r²SCAN gives SrZrNbIr2 (space group I-4m2) a real part of the relative permittivity at 633 nm of 4.7 and an imaginary part of the dielectric function at 633 nm of 13.
r²SCAN predicts that Ta2Rh3Ir3 (space group Pmmm) has a real part of the relative permittivity at 633 nm of 23 and an imaginary part of the dielectric function at 633 nm of 28.
r²SCAN gives CaCo2As2 (calcium cobalt arsenide) (space group I4/mmm, No. 139) a real part of the relative permittivity at 633 nm of -0.14 and an imaginary part of the dielectric function at 633 nm of 16.
r²SCAN gives YCoSi3 (yttrium cobalt silicide) (space group Cmmm, No. 65) a real part of the relative permittivity at 633 nm of 7.9 and an imaginary part of the dielectric function at 633 nm of 14.